DFT results

Within hybrid DFT (HSE06), a neutral iridium vacancy defect (VIr) in IrCoNi2Al4 (space group R-3m) (32-atom host supercell) is found to have a D(E) averaged from about 0.4 eV below to about 0.4 eV above EF of 0.196 states/eV per atom, a spin polarisation near the Fermi level of 21.60 %, a total magnetization of the cell of 7.628 μ_B and a maximum atom-resolved spin moment of 1.593 μ_B.
Within hybrid DFT (HSE06), a neutral nickel vacancy defect (VNi) (next to 8 Al, 5 Ni and 1 Pt) in PtNi3Al4 (space group I4/mmm) (32-atom host supercell) is found to have a D(E) averaged from about 0.4 eV below to about 0.4 eV above EF of 0.306 states/eV per atom.
A neutral gallium vacancy defect (VGa) (5-fold site) in BaGa3Si (space group I4mm) (45-atom host supercell) was studied in r2SCAN+SOC, where its D(E) averaged from about 0.4 eV below to about 0.4 eV above EF equals 0.259 states/eV per atom.
A neutral gold vacancy defect (VAu) in Zr2AuC (space group P2_1/m) (32-atom host supercell) was studied in HSE12, where its D(E) averaged from about 0.4 eV below to about 0.4 eV above EF equals 0.370 states/eV per atom.
N substituting for O in Y4O (space group Pm-3m) (1 in 8) was studied in DFT (PBEsol), where its D(E) averaged from about 0.4 eV below to about 0.4 eV above EF equals 1.136 states/eV per atom.
Within r2SCAN+D3(BJ)-ATM, TiVO4 (space group Pmma) (remark: doubtful: the average over energy may be far from the value at the Fermi level itself, and can even change the other way) is found to have a D(E) averaged from about 0.4 eV below to about 0.4 eV above EF of 0.231 states/eV per atom.
Neutral antisite bismuth on the molybdenum sublattice (BiMo) in MoBiO4 (space group Pnc2) (24-atom host supercell) was studied in DFT-LDA, where its D(E) averaged from about 0.4 eV below to about 0.4 eV above EF equals 0.232 states/eV per atom, its total magnetization of the cell equals 0.000 μ_B and its maximum atom-resolved spin moment equals 0.000 μ_B.
Within hybrid DFT (HSE06), a neutral N interstitial in Hf4BN3 (space group Pm-3m) (32-atom cell) is found to have a D(E) averaged from about 0.4 eV below to about 0.4 eV above EF of 0.201 states/eV per atom.